triclinic NiAlTeO6 (space group P1, #1) / r2SCAN+U / modulus of rigidity 84 GPa / Young's modulus 205 GPa
rhombohedral Rb2Mg3H8 (space group R-3m, #166) / r2SCAN / modulus of rigidity 13 GPa / Young's modulus 34 GPa